DFT results

ZrIrCuAl [F-43m], neutral Ir vacancy, 32-atom cell, from the pure elements by BEEF-vdW (remark: doubtful: it includes the strain energy of another functional's geometry) → formation energy 2.22 eV
C<sub>2</sub>IrTa<sub>4</sub> [Cmcm, No. 63], neutral Ta-on-Ir antisite (Ta<sub>Ir</sub>), 42-atom cell, from the pure elements by r2SCAN → formation energy 2.27 eV
Cd<sub>4</sub>SSe<sub>3</sub> [Pm, No. 6], neutral Se vacancy (V<sub>Se</sub>) (site 2 of 6), 32-atom cell, from the pure elements by LDA (remark: doubtful: it includes the strain energy of another functional's geometry) → formation energy 3.03 eV
GeIKO<sub>6</sub> [P312, No. 149], neutral O self-interstitial (O<sub>i</sub>), 27-atom cell, from the pure elements by HSE06 → formation energy 1.90 eV
K<sub>3</sub>NiO<sub>2</sub> [P4<sub>1</sub>2<sub>1</sub>2, No. 92], neutral Ni self-interstitial (Ni<sub>i</sub>), 24-atom cell, from the pure elements by HSE06 (remark: doubtful: it includes the strain energy of another functional's geometry) → formation energy 1.83 eV
MoNbTa<sub>6</sub> [Cmmm, No. 65], neutral interstitial C (C<sub>i</sub>), 32-atom cell, from the pure elements by PET-OMAD-S (machine-learned potential) → formation energy -1.14 eV
thallous oxide [R-3m, No. 166], neutral interstitial Cu (Cu<sub>i</sub>), 24-atom cell, O-rich by r2SCAN+rVV10 (remark: doubtful) → formation energy 0.98 eV
Al<sub>2</sub>Ga<sub>3</sub>In<sub>2</sub>Sb<sub>7</sub> [Imm2, No. 44], neutral Al self-interstitial (Al<sub>i</sub>), 28-atom cell, from the pure elements by MACE-MPA-0+D3(BJ) (machine-learned potential) → formation energy 1.53 eV
IrIn2O6 [Pnnm], neutral F interstitial, 36-atom cell, from the pure elements by SevenNet-l3i5 (machine-learned potential) → formation energy -0.51 eV
Zr2Ti6Si7Ge [Cm], neutral Si vacancy (site 2 of 5), 32-atom cell, from the pure elements by r2SCAN → formation energy 2.63 eV
Si<sub>3</sub>Y<sub>4</sub> [I-43d, No. 220], neutral Y vacancy (V<sub>Y</sub>), 28-atom cell, Si-rich by HSE06 (remark: doubtful: it includes the strain energy of another functional's geometry) → formation energy 2.86 eV
InNi<sub>5</sub>Te [P4/mmm, No. 123], neutral Ni-on-Te antisite (Ni<sub>Te</sub>), 28-atom cell, from the pure elements by r2SCAN → formation energy 1.93 eV
AtBrGe [P3m1, No. 156], neutral At vacancy (V<sub>At</sub>), 27-atom cell, from the pure elements by LDA (remark: doubtful) → formation energy 2.28 eV
RuIrCu2Al8 [P422], neutral Cu vacancy (next to 8 Al and 2 Ir), 48-atom cell, from the pure elements by r2SCAN → formation energy 1.10 eV
AgIMg<sub>2</sub>O<sub>6</sub> [R3, No. 146], neutral Mg self-interstitial (Mg<sub>i</sub>), 40-atom cell, from the pure elements by LDA (remark: doubtful: it includes the strain energy of another functional's geometry) → formation energy -3.50 eV
CoGeHf [P4/nmm, No. 129], neutral Ge vacancy (V<sub>Ge</sub>), 24-atom cell, from the pure elements by r2SCAN → formation energy 3.50 eV
BMg<sub>2</sub>Ni<sub>3</sub> [R-3m, No. 166], neutral B self-interstitial (B<sub>i</sub>), 24-atom cell, from the pure elements by LDA (remark: doubtful: it includes the strain energy of another functional's geometry) → formation energy 0.28 eV
langasite Ba<sub>3</sub>Fe<sub>3</sub>O<sub>14</sub>Si<sub>2</sub>Ta, neutral Ta-on-Si antisite (Ta<sub>Si</sub>), 46-atom cell, from the pure elements by PBEsol (remark: not the ground state) → formation energy 0.64 eV
HgO<sub>2</sub>Sr [R-3m, No. 166], neutral Hg vacancy (V<sub>Hg</sub>), 28-atom cell, from the pure elements by PBEsol+D3(BJ) (remark: doubtful: it includes the strain energy of another functional's geometry) → formation energy 4.22 eV
Cd<sub>5</sub>STe<sub>4</sub> [Cm, No. 8], neutral interstitial Cu (Cu<sub>i</sub>), 30-atom cell, from the pure elements by PBEsol → formation energy 1.51 eV
PdRh<sub>5</sub>Y<sub>6</sub> [Cmmm, No. 65], neutral Pd-on-Rh antisite (Pd<sub>Rh</sub>) (site 2 of 3), 36-atom cell, from the pure elements by PBEsol → formation energy -0.14 eV
anhydrous lithium hydroxide [P4/nmm, No. 129], neutral H vacancy (V<sub>H</sub>), 24-atom cell, from the pure elements by LDA (remark: doubtful: it includes the strain energy of another functional's geometry) → formation energy 3.60 eV
NbV<sub>2</sub> [Fd-3m, No. 227], neutral Nb-on-vanadium antisite (Nb<sub>V</sub>), 24-atom cell, Nb-rich by PBEsol → formation energy 0.33 eV
Au<sub>2</sub>V<sub>3</sub> [I4/mmm, No. 139], neutral Au vacancy (Vac<sub>Au</sub>), 25-atom cell, Au-rich by rVV10 → formation energy 1.47 eV
CuGe<sub>3</sub>V<sub>12</sub> [Pmmm, No. 47], neutral vanadium vacancy (Vac<sub>V</sub>) (site 1 of 5), 32-atom cell, from the pure elements by r2SCAN → formation energy 2.02 eV
Pb<sub>5</sub>S<sub>5</sub>SnTe [Cm, No. 8], neutral Pb vacancy (V<sub>Pb</sub>) (site 1 of 5), 36-atom cell, from the pure elements by rev-vdW-DF2 (remark: doubtful: it includes the strain energy of another functional's geometry) → formation energy 2.37 eV
Cr<sub>4</sub>Mo [I4/m, No. 87], neutral Cr vacancy (V<sub>Cr</sub>), 25-atom cell, Mo-rich by BEEF-vdW (remark: doubtful: it includes the strain energy of another functional's geometry) → formation energy 2.65 eV
Sc2InAl3N6 [P-3m1], neutral In-on-Sc antisite, 48-atom cell, from the pure elements by HSE06 (remark: doubtful: it includes the strain energy of another functional's geometry) → formation energy 5.04 eV
Mg<sub>3</sub>Sr<sub>4</sub> [P6/mmm, No. 191], neutral Sr vacancy (V<sub>Sr</sub>) (8-fold site), 42-atom cell, Mg-rich by HSE06 (remark: doubtful: it includes the strain energy of another functional's geometry) → formation energy 0.58 eV
SnGe2SiSe8 [P-4], neutral Sn-on-Si antisite, 48-atom cell, from the pure elements by TM (remark: doubtful: it includes the strain energy of another functional's geometry) → formation energy 0.24 eV
Mn6CN2 [P-31m, #162], neutral H at an interstitial site, 27-atom simulation cell, with respect to the elemental phases by LDA (remark: doubtful: it includes the strain energy of another functional's geometry) → formation energy -0.35 eV
AlAs<sub>3</sub>In<sub>5</sub>Sb<sub>3</sub> [Pm, No. 6], neutral As vacancy (V<sub>As</sub>) (site 1 of 3), 24-atom cell, from the pure elements by HSE06 (remark: doubtful: it includes the strain energy of another functional's geometry) → formation energy 2.56 eV